crystal; space group; system; method; remark; result
AlNa3S3(001) surface; P2_1/c, no. 14; S-terminated, with Na beneath; DFT-r2SCAN; -; surface energy per unit area 0.35 J m-2
PdTi6Sb(111) surface; Pm-3, no. 200; terminated by half a plane of Sb, with 3 Ti beneath; DFT-r2SCAN; -; work function Φ 3.57 eV
magnesium ditantalate (MgTa2O6); Pbcn, no. 60; native Mg interstitial (Mg_{i}); DFT-HSE06; further charges may be stable; "(+1/+2) charge transition level above the VBM 4.94 eV; (+1/+2) charge transition level below the CBM 0.82 eV; (0/+1) charge transition level above the VBM 5.00 eV; (0/+1) charge transition level below the CBM 0.76 eV"
Rh3SmB(111) surface; Pm-3m, no. 221; terminated by half a plane of B, with SmRh3 beneath; DFT-r2SCAN; -; isotropic surface stress f (tensile positive) 2.0 N/m
HgCu2SiSe3S(11-1) surface; Cm, no. 8; terminated by half a plane of Hg, with Se beneath, from the bulk band edges; DFT-r2SCAN; -; ionization potential (IP) 4.84 eV
AgLaBaSe2S; Cmcm, no. 63; substitutional F on the Se site (FSe); DFT-HSE06; -; "(0/+1) charge transition level above the VBM 2.26 eV; (0/+1) charge transition level below the CBM 0.05 eV"
Pd2N2F3; C2/m, no. 12; -; r2SCAN+rVV10; -; calculated smallest direct gap 0.50 eV
double perovskite PtZnLa2O6; -; O vacancy defect (VO), 4e Wyckoff site, (x, y, z) = (0.35, 0.21, 0.05); DD-RSH-CAM; further charges may be stable; "(+1/+2) charge transition level above the VBM 0.87 eV; (+1/+2) charge transition level below the CBM 3.40 eV; (0/+1) charge transition level above the VBM 1.67 eV; (0/+1) charge transition level below the CBM 2.59 eV"
stillwellite-type BaBAsO5(21-30) surface; -; terminated by O (out of BO2), with O (out of BO2), BaAsO (out of Ba2BAs2O), O, O, BaAs (out of BaAsO), BO (out of BO2), O, O, O, 2 O, BO2, BaBAsO (out of Ba2BAs2O), O, O, BaAs (out of BaAsO) and BO2 beneath, from the bulk band edges; DFT-r2SCAN; -; ionization potential (IP) 7.27 eV
In2BaO4(100) surface; P2_1/c, no. 14; O-terminated, with BaIn beneath; DFT-r2SCAN; -; outward relaxation of surface O atoms relative to the slab center 0.16 Å
orthorhombic perovskite sodium uranate(V); -; (001) surface, terminated by 2 O, with O beneath, from the bulk band edges; r2SCAN+U; -; ionization potential (IP) 4.90 eV
AlIn2Sb3; I-4m2, no. 119; interstitial H (H_{i}), in the growth regime where the defect forms most readily; r2SCAN+rVV10 with HSE06 band edges; -; formation energy ΔEf with the Fermi level at the center of the bandgap 1.68 eV
wurtz-kesterite ZnAg2SiS4; -; substitutional Al on the Zn site (AlZn), in the growth regime where the defect forms most readily; r2SCAN with HSE06 band edges; -; formation energy ΔEf with the Fermi level at the center of the bandgap 0.60 eV
4H-carborundum; -; O-P pair (OC–PC); DFT-r2SCAN; -; "ΔE relative to the closest pair (lowest found, q = +3, d = 4.35 Å) -0.20 eV; ΔE relative to the closest pair (lowest found, q = +3, d = 4.36 Å) -0.20 eV"
BaAl2P4O14; P-1, no. 2; substitutional Si on the Al site (SiAl); r2SCAN with HSE06 band edges; -; "number of unpaired electrons per defect of charge +1 0.00; number of unpaired electrons per defect of charge 0 1; number of unpaired electrons per defect of charge -1 0.00"
CsFe3Se2O6F6(10-12) surface; P-3m1, no. 164; F-terminated, with O beneath, from the bulk band edges; r2SCAN+U; -; electron affinity (EA) 5.33 eV
bixbyite yttrium sesquioxide; -; As diffusing interstitially, singly negative; CCSD(T) embedded in RPA+; this method missed its lab check; E_mig for diffusion in three dimensions 1.21 eV
Al5Ba5Si(0001) surface; P-6m2, no. 187; BaSi-terminated, with Ba beneath and, on the other side, Ba-terminated, with BaAl beneath; DFT-r2SCAN; -; "average surface energy 0.48 J m-2; mean tensile surface stress averaged over in-plane directions 0.4 N/m"
Ag2CdSiSe2S2; C2; N on Se's site, in the growth that favours it most; r2SCAN with HSE06 band edges; further charges may be stable; formation energy ΔEf with the Fermi level at the center of the bandgap 2.74 eV
AcSF; P4/nmm, no. 129; F vacancy defect (VF), in the growth regime where the defect forms most readily; r2SCAN with HSE06 band edges; -; "defect formation energy at the valence band maximum (q = +1) -2.25 eV; defect formation energy at the valence band maximum (q = 0) 0.45 eV; defect formation energy at the valence band maximum (q = -1) 4.00 eV"
Ga4SiO8; C2/m, no. 12; substitutional Mg on the Ga site (MgGa), Wyckoff position 4i (0.24, 0, 0.64); r2SCAN with HSE06 band edges; further charges may be stable; "number of unpaired electrons per defect of charge 0 1; number of unpaired electrons per defect of charge -1 0.00"
Pd0.254Co0.746; Fm-3m; random alloy; DFT-r2SCAN; -; volume 12.0 Å³ per atom
MgCu2SiTeSe3(110) surface; Cm, no. 8; terminated by half a plane of Mg, with Te beneath, from the bulk band edges; DFT-r2SCAN; -; ionization potential (IP) 5.16 eV
GaInBaF6; P3m1, no. 156; -; r2SCAN with HSE06 band edges; -; n-type doping limit (E_CBM − EF) 3.01 eV